Calculated properties

Within GGA-PBEsol, Si-site Cl at the coincidence heterointerface of NiSi2(111) (Si termination) with TaN(0001) (WC prototype, Ta termination) (1 solute per 0.88 nm², 7:12 surface unit cell match, twist angle 10.9°, TaN strain -1% and -1%) (remark: the same calculation in r2SCAN missed its lab check; an idealized interface, with no sites tried inside the TaN; the conductor would break within itself first) is found to have a solute-induced change in the work of separation per solute atom in the Rice-Wang model, solute on the NiSi2 side after fracture (negative = embrittling) of -1.72 eV.

Within rev-vdW-DF2, the sublimation 1/2 Fe2(StBu)2(NO)4(s) → FeC4H9N2O2S(g) (molecular crystal in the C2/m structure, primitive cell of 1 formula unit) (remark: this method missed its lab check on differences between like compounds) is found to have a ΔZPE of sublimation of -6.3 kJ/mol.

the protolytic cleavage of a ligand from ScBr3 by CH3CH(CH3)OH yielding Sc(CH3CH(CH3)O)Br2 and HBr in the gas phase was studied in collision-limit rate theory on CCSD(T)//ωB97X-D3(BJ) (remark: the same calculation in ωB97M-V missed its lab check on rates; no saddle was found, and the real rate may be far lower; the pair may be trapped as a complex), where its upper bound on log10 k_HPL at 100 °C (k in cm³/molecule/s) equals -10.5, its upper bound on log10 k_HPL at 200 °C (k in cm³/molecule/s) equals -10.4, its upper bound on log10 k_HPL at 300 °C (k in cm³/molecule/s) equals -10.4 and its upper bound on log10 k_HPL at 400 °C (k in cm³/molecule/s) equals -10.3.

La on Al's site next to Zr on Al's site in α-Al2O3 (space group R-3c) (charge +2, spin 1/2, about C1 symmetry, nucleus: O with 4 Al at 1.83 to 1.97 Å, 2.73 Å from the atom with the most spin) was studied in HSE06, where its ¹⁷O Fermi contact term equals -4.17 MHz, its A_dip(¹⁷O) (A∥ = A_iso + 2A_dip) equals -4.85 MHz, its ¹⁷O quadrupole coupling constant equals 2.16 MHz, its quadrupolar asymmetry parameter η_Q equals 0.66, its spin density integrated over the atom's Voronoi cell equals 0.026 electrons and its atomic s spin population ρ_s (PAW sphere) equals 0.001 electrons.